First-principles data

- La₄Se₂Br₃ in P3̄m1, trigonal: r2SCAN+rVV10, for its lowest face surface energy 0.11 J/m², work function 3.83 eV
- CuNbTi in P4/nmm, tetragonal: r2SCAN, for its lowest face surface energy 2.01 J/m², work function 4.51 eV